Calculated properties

HSE06@PBE run on InGaAlAs₃ in P3m1, (112̄0) surface, 6.2 Å film finished: VBM depth below vacuum = 5.50 eV
DFT (PBEsol) run on TaNbO₅ in Pmn2₁, (100) surface, 7.7 Å film finished: VBM depth below vacuum = 6.36 eV
TPSS run on 4H-tin disulfide, two-dimensional (2D) nanosheet, 4 layers finished: VBM depth below vacuum = 6.67 eV [experiment: SnS2 (P-3m1): ionisation energy 6.44 eV (single crystal, 300 K, slight surface contamination, possible band bending, XPS)]
DFT (PBEsol) run on Bi₃SbSe₃Te₃, two-dimensional (2D) nanosheet (remark: doubtful) finished: VBM depth below vacuum = 5.72 eV
DFT (PBE) run on Hf₃SiO₈ in Cmmm, (010) surface, 9.9 Å film finished: VBM depth below vacuum = 7.08 eV
PW91 run on arsenic triselenide in C2/m, two-dimensional (2D) nanosheet, 2 layers finished: VBM depth below vacuum = 5.18 eV
PBE+rVV10L run on SiGe in P3m1, (112̄0) surface, 7.9 Å film, hydrogen-capped finished: VBM depth below vacuum = 4.63 eV
DFT (PBEsol) run on Sc₄InN₅ in Immm, (010) surface, 6.8 Å film finished: VBM depth below vacuum = 3.86 eV
optB88-vdW run on wurtzite cadmium telluride, (112̄0) surface, 6.9 Å film finished: VBM depth below vacuum = 5.62 eV [experiment: CdTe (F-43m): ionisation energy 5.7 eV]
optB88-vdW run on zinc tin antimonide in I4̄2d, (110) surface, 4.4 Å film finished: VBM depth below vacuum = 4.85 eV
DFT (PBEsol) run on Pb₆S₅Se in P3̄m1, (101̄0) surface, 10.9 Å film finished: VBM depth below vacuum = 4.83 eV
DFT (PBE) run on alumina in R3̄, (112̄0) surface, 4.8 Å film finished: VBM depth below vacuum = 7.08 eV
DFT (r2SCAN) run on chalcopyrite magnesium germanium phosphide, (110) surface, 4.1 Å film finished: VBM depth below vacuum = 5.87 eV
HSEsol run on BiCuSeO in P4/nmm, (100) surface, 7.9 Å film finished: VBM depth below vacuum = 4.93 eV
DFT (PBEsol) run on Mg2SnSiN4 in I-4, (100) surface, 4.7 Å film finished: VBM depth below vacuum = 4.44 eV
HSEsol run on InGaSb₂ in P3m1, (112̄0) surface, 8.9 Å film finished: VBM depth below vacuum = 5.19 eV